Crystal, Symmetry, Functional, Mean atomic volume [Å3/atom]
Sc₆RuTeSe, P6̄, r²SCAN, 21.1
MgLaPd, P-62m, r²SCAN, 24.0